Calculated properties

* single Sn adatom at a close-packed step on the Cu(100) surface: GGA-PBEsol (remark: the same calculation in r2SCAN+rVV10 missed its lab check on metal adatoms) step-foot adsorption energy, E_ads = E(slab+atom) − E(slab) − E(atom) -4.523 eV
* the third intermediate in the aqueous cleavage of the Si-N bond of Si(NH2)(OH)2-N(SiH3)2 (a cluster model of silicon nitride) by F⁻ with NH4⁺, 3 further explicit waters, etchant at 1 mol/L, its parts already together, associative path; at this point: adduct: B3LYP-D4/C-PCM internuclear distance of the scissile Si–N bond to the leaving group 2.015 angstrom, Si–F distance to the incoming group 1.734 angstrom, ∠(new ligand–central atom–leaving group) 88 deg
* gaseous W(NO), name: nitrosyltungsten: binary-encounter-Bethe (BEB) theory on G0W0 levels//ωB97X-D3(BJ) (remark: not checked against measurements; a ground state's spin is unsure; spin-contaminated) total electron ionization (EI) cross-section maximum 10.7 Å², electron ionization (EI) cross-section peak energy 68 eV
* AlSb (aluminium antimonide) [F-43m, No. 216], stretched along [100], otherwise unconstrained: r²SCAN true tensile stress at 15% strain 10.4 GPa, true tensile stress at 17.5% strain 12.0 GPa, true tensile stress at 20% strain 13.6 GPa, true tensile stress at 22.5% strain 14.9 GPa, true tensile stress at 25% strain 15.9 GPa, true tensile stress at 27.5% strain 16.5 GPa
* GaN (gallium mononitride) [P63mc, No. 186], Be replacing Ga at a screw-type threading dislocation with a c-type Burgers vector, Burgers vector b = [0001], ξ ∥ [0001], most stable core structure found, defect spacing of 10.4 Å along the dislocation line: r²SCAN distance between beryllium and its closest atom in the bulk, charge -1 1.83 angstrom, net charge on the beryllium atom from Löwdin population analysis, for the bulk defect with total charge -1 1.56 e
* the gas-phase dissociative electron attachment e⁻ + Se(NH2)(NHtBu) → Se(NH2) + NHtBu⁻: CCSD(T)//ωB97X-D3(BJ) (remark: not checked against measurements) thermodynamic energy threshold E_thr at 0 K 1.43 eV
* Ir transport along the (10-11)/[1-210] symmetric tilt grain boundary in hexagonal close-packed Ru: r²SCAN (remark: this method missed its lab check) relative stability of substitutional Ir (energy above the lowest-energy Ir state there) 0.00 eV, energy of the Ir_Ru–V_Ru pair relative to the most stable Ir state there 1.88 eV
* α-quartz silicon(IV) oxide, carbon-germanium pair (C_Si–Ge_Si), total spin moment of 0 μB in the 0 charge state and 1 μB in the -1 charge state: DD-r2SCAN (remark: one charge is never the lowest (negative U); one vibration describes it poorly; from an extrapolated curve; such values missed their lab check) Huang-Rhys parameter for charge state -1, from the relaxed geometry of charge state 0 87